First-principles data

Crystal	Symmetry	Case	Method	Remark	Surface energy per unit area [J/m2]
rhombohedral Ti₂Ta₂Ru₃Cu(112̄0) surface	R3m	4.4 Å thick	PBEsol	-	2.31
Y2LuScO6	P21/c	(010) surface, 8.2 Å film	HISS	doubtful: it includes the strain energy of another functional's geometry	1.49
monoclinic Bi₃AsTe₃(010) surface	P2₁/m	6.5 Å thick	BLYP	doubtful: it includes the strain energy of another functional's geometry	0.14
PbSnS2	P-3m1	(10-10) surface, 11.9 Å film	r²SCAN+rVV10+SOC	doubtful: it includes the strain energy of another functional's geometry	0.34
trigonal tin ditelluride (SnTe₂)	P3̄m1	(0001) surface plane, 5.7 Å thick	HSE06	doubtful: it includes the strain energy of another functional's geometry	0.01
IrB3	P-6m2	(11-20) surface, 5.8 Å film	LDA	doubtful: it includes the strain energy of another functional's geometry	2.32
Au3Ag2In2	P-1	(001) surface, 6.6 Å film	PET-MAD-S 1.6 (machine-learned potential)	-	0.84
WIrRh	P21/m	(010) surface, 10.8 Å film	r2SCAN	-	2.75
rhombohedral Ni₂AuSn₄(112̄0) surface	R3̄m	8.4 Å thick	HSE06	doubtful: it includes the strain energy of another functional's geometry	0.93
PbFe2HfO6	Pmn21	(010) surface, 11.1 Å film	MS-B86bl	not the ground state; doubtful: it includes the strain energy of another functional's geometry	0.42
HfPd2Si2	I4/mmm	(100) surface, 7.8 Å film	PET-MAD-S 1.6 (machine-learned potential)	-	1.91
orthorhombic RbLi₂F₃(100) surface	Immm	7.7 Å thick	PBEsol	-	0.41
orthorhombic Cu₂GeS₂Se(010) surface	Imm2	11.2 Å thick	r2SCAN	-	0.41
monoclinic Ca₂AgCu₂(010) surface	C2/c	11.1 Å thick	LDA	doubtful: it includes the strain energy of another functional's geometry	0.94
Nb5Ru6Pd	Immm	(001) surface, 12.7 Å film	HSEsol	doubtful: it includes the strain energy of another functional's geometry	3.03
tetragonal Rh₃Pd(100) surface	I4/mmm	5.7 Å thick	MACE-MPA-0 (machine-learned potential)	-	2.03